| Compound | Space group | Method | Result |
|---|---|---|---|
| CaCuZn | Pmma, no. 51 | r2SCAN | ρλ along the worst axis 13.0 ×10⁻¹⁶ Ω m² |
| C16H14N2O5 | P-1, no. 2 | r2SCAN+rVV10 | minimum H–O interatomic distance 0.98 angstrom; minimum C–H interatomic distance 1.08 angstrom; minimum O–N interatomic distance 1.23 angstrom; minimum C–O interatomic distance 1.34 angstrom; nearest-neighbour spacing d(C–C) 1.36 angstrom |